Calculated properties

With r2SCAN-L, we obtain for CsKRb2Ca4As4 (I4mm) (remark: doubtful: it includes the strain energy of another functional's geometry) a mixing enthalpy with respect to P4mm CsRbCa2As2 and P4mm KRbCa2As2 of 0.764 meV atom⁻¹.